Calculated properties

## RbSc2Cl6 in #227
DFT-r2SCAN results
computed band gap: 0.00 eV

## NaB2F7 in P1
DD-r2SCANH results
computed band gap: 15.78 eV